First-principles data

Formula & Symmetry & Case & Method & Remark & Result \\
\hline
CoFe$_{2}$Ba & Cmcm & - & DFT (r2SCAN) & the magnetic order is undecided & net magnetic moment 1.78 μB/atom \\
Zn$_{5}$SCl$_{4}$ & I4$_{1}$/a & - & DFT (r2SCAN) & - & net magnetic moment 0.00 μB/atom \\
Na3SbO4 & P2/c & - & DFT (r2SCAN) & - & shear modulus 51 GPa; Young's modulus 127 GPa \\
K2Li6ThTe6 & R-3 & - & r2SCAN+rVV10 & - & net magnetic moment 0.00 μB/atom \\
Mo6RhGa & Pm-3 & - & DFT (r2SCAN) & - & density 10.26 g/cm³; energy above competing phases 104 meV/atom; cohesive energy 5.34 eV/atom; states at Fermi level 0.90 per eV per atom \\
La2Si3 & Cmcm & - & DFT (r2SCAN) & the magnetic order is undecided & net magnetic moment 0.04 μB/atom \\
K$_{2}$AgHF$_{2}$I$_{2}$ & C222$_{1}$ & vacancy on the K sublattice & r2SCAN+rVV10, against HSE06's band edges & - & defect's acceptor level, above the valence-band top 0.65 eV; defect's deepest level, from the nearer band edge 0.65 eV \\
BeSiP$_{2}$ & Pna2$_{1}$ & - & hybrid DFT (HSE06) & - & theoretical least direct gap 2.06 eV \\
In$_{4}$Pt$_{2}$Zr$_{5}$ & Pbam & - & DFT (r2SCAN) & - & density 9.43 g/cm³; energy above competing phases 23 meV/atom; cohesive energy 5.19 eV/atom; states at Fermi level 0.56 per eV per atom \\
ThAlNa$_{2}$HO$_{4}$ & I4/mcm & - & DFT-PBEsol & - & net magnetic moment 0.00 μB/atom \\
Hf$_{4}$MgN$_{5}$ & I4/m & - & DFT (r2SCAN) & - & net magnetic moment 0.00 μB/atom \\
AlRe$_{4}$Ta$_{3}$ & I4/mmm & - & DFT (r2SCAN) & - & net magnetic moment 0.00 μB/atom \\